Simulation summary

DFT (r2SCAN) predicts that Rb2CaPbF6 (Fm-3m) has a mean electron mass of 2.20 electron masses.